First-principles data

Mo6C5 [C2/m], on the lattice of Nb6C5
functional: HSE06
near-Fermi-level density of states (DOS, window half-width ≈ 0.4 eV): 0.468 states/eV per atom

Rb3MnH6 [Fm-3m]
functional: PET-OMat-S (machine-learned potential)
longitudinal wave velocity of the polycrystalline aggregate: 3.575 km/s
aggregate shear-wave velocity VS: 2.114 km/s
Debye temperature derived from elastic moduli: 271.2 K

B4P2NSb [P3m1]
functional: PET-OMAD-S (machine-learned potential)
formation enthalpy: 0.09 eV per atom

ReNa₂F₆ [P3̄m1]
functional: OFR2
magnetization M: 0.33 μB/atom

VBaS₂H [P4/mmm]
functional: r²SCAN
mean atomic volume: 19.1 Å³/atom

AuCuSr₄As₂ [P4/mmm], ordered P4/mmm structure with 67% unlike-atom pairs
functional: SevenNet-l3i5 (machine-learned potential)
total energy with respect to the P4/mmm configuration with 100% unlike-atom pairs: 26.81 meV atom⁻¹

Mg₄SeSTe₂ [P1]
functional: r²SCAN
remark: doubtful
directionally averaged hole effective mass (harmonic mean): 0.550 mₑ

GaSnBO₄ [Pnma]
functional: r²SCAN
calculated smallest valence-to-conduction band gap at the same k-point: 3.479 eV

Fe5Ge2 [Ibam], +2% biaxial strain in the (001) plane, other dimensions held
functional: PBEsol
near-Fermi-level density of states (DOS, window half-width ≈ 0.4 eV): 0.863 states/eV per atom
electron spin polarization in an energy window around EF: -22.54 %
maximum local spin moment: 2.419 Bohr magnetons
ΔE vs. the undeformed cell: 10.47 meV atom⁻¹
half-trace of the in-plane stress tensor (compression negative): 6.523 GPa

AlScLu₂O₆ [C2/m], uniaxially strained by -3% along [010]
functional: N12
directionally averaged hole effective mass (harmonic mean): 1.124 mₑ

Al₂Au₂CaSr [P3̄m1]
functional: r²SCAN
mean atomic volume: 23.7 Å³/atom

GaSeTe [P1]
functional: rMGGAC
directionally averaged hole effective mass (harmonic mean): 0.316 mₑ

WMoTa₂Si₂C₆ [Cm], (001) plane strained biaxially by -1.2%
functional: r²SCAN+D3(BJ)-ATM
mean atomic volume: 12.1 Å³/atom

Y₃Ba₇O₂ [Cmmm]
functional: PBEsol
mean atomic volume: 35.3 Å³/atom

Sn₂SrRb₂S₄ [C2/m], (001) plane strained biaxially by +2%
functional: PET-OMAD-S (machine-learned potential)
ΔE vs. the undeformed cell: 3.327 meV atom⁻¹
half-trace of the in-plane stress tensor (compression negative): 0.877 GPa

CdGeP₂ [Cm]
functional: PBEsol
theoretical density: 4.504 g/cm3
average nearest-neighbor distance ⟨dNN⟩: 2.361 Å
cell length a: 6.961 Å
lattice parameter b: 3.997 Å
cell parameter along the c axis: 6.946 Å
lattice parameter β (conventional cell): 109.6 deg
experiment: CdGeP2 (chalcopyrite, I-42d): density 4.48 g/cm³